## HfO2 in Pca21, Sr on Hf's site next to Ta on Hf's site, charge -2, spin 1/2, about C1 symmetry, nucleus: Hf with 7 O at 2.04 to 2.24 Å, 3.44 Å from the atom with the most spin
HSE06 results
remark: hardly checked against measurements for such a metal; the electron may be partly the host's own; the isotropic part lacks core polarization
Hf-177 isotropic HFCC: 15.4 MHz
dipolar ¹⁷⁷Hf hyperfine coupling constant T (A∥ = a$_{iso}$ + 2T): -0.31 MHz